First-principles data

1. gaseous SiEt2, name: diethylsilicon: CCSD(T)//ωB97X-D3(BJ) (remark: not checked against measurements) vertical IP 8.08 eV, adiabatic ionization energy 7.64 eV, electron affinity (vertical) 0.41 eV, VDE (anion) 0.61 eV
2. gaseous Te(SiMe3)Cl, name: chloro(trimethylsilyl)tellurium: CCSD(T)//ωB97X-D3(BJ) (remark: not checked against measurements) vertical IP 8.19 eV, adiabatic ionization energy 7.97 eV, electron affinity (vertical) 0.60 eV, adiabatic electron affinity 1.72 eV, VDE (anion) 2.72 eV
3. gaseous PCl2, name: phosphorus dichloride: ωB97M-V//ωB97X-D3(BJ) (remark: not checked against measurements) vertical IP 8.68 eV, adiabatic ionization energy 8.50 eV, electron affinity (vertical) 1.36 eV, adiabatic electron affinity 1.62 eV, VDE (anion) 1.81 eV
4. gaseous RhBr(CO), name: bromo(carbonyl)rhodium: CCSD(T)//ωB97X-D3(BJ) (remark: not checked against measurements) vertical IP 9.24 eV, adiabatic ionization energy 8.94 eV, electron affinity (vertical) 2.80 eV, adiabatic electron affinity 3.01 eV, VDE (anion) 3.13 eV
5. gaseous LuBr2, name: lutetium dibromide: B2GP-PLYP-D3(BJ)//ωB97X-D3(BJ) (remark: not checked against measurements) vertical IP 7.03 eV, adiabatic ionization energy 6.92 eV, electron affinity (vertical) 1.60 eV, adiabatic electron affinity 1.81 eV, VDE (anion) 1.86 eV
6. gaseous ReF2, name: rhenium difluoride: CCSD(T)//ωB97X-D3(BJ) (remark: not checked against measurements) vertical IP 9.91 eV, adiabatic ionization energy 9.26 eV, electron affinity (vertical) 1.89 eV, adiabatic electron affinity 1.92 eV, VDE (anion) 2.00 eV
7. gaseous GaCl2(OPh), name: dichloro(phenoxo)gallium: B2GP-PLYP-D3(BJ)//ωB97X-D3(BJ) (remark: not checked against measurements) vertical IP 8.73 eV, adiabatic ionization energy 8.28 eV, electron affinity (vertical) 0.34 eV, adiabatic electron affinity 1.85 eV, VDE (anion) 3.42 eV
8. gaseous WO2I2, name: diiododioxotungsten: CCSD(T)//ωB97X-D3(BJ) (remark: not checked against measurements) vertical IP 10.04 eV, adiabatic ionization energy 10.14 eV, adiabatic electron affinity 2.42 eV